First-principles data

orthorhombic Mo2C in Pbcn, #60, nitrogen interstitial migration, at the energy minimum N displaces one C atom and sits on its lattice site; PBEsol on rescaled r2SCAN geometries (remark: not checked against measurements; the lowest interstitial has a host atom off its site, which may take a high barrier to reach; in the undisturbed crystal it would dissolve less, bind to vacancies more strongly and perhaps move faster; reaching this path from the most stable site may cost more); migration energy E_m along [001] excluding zero-point energy 1.72 eV; activation energy for migration parallel to [001] including r2SCAN zero-point energy 1.70 eV
tetragonal Ta4N5 in I4/m, #87, oxygen interstitial migration; PBEsol on rescaled r2SCAN geometries (remark: not checked against measurements); migration energy E_m along [001] excluding zero-point energy 1.82 eV; activation energy for migration parallel to [001] including r2SCAN zero-point energy 1.80 eV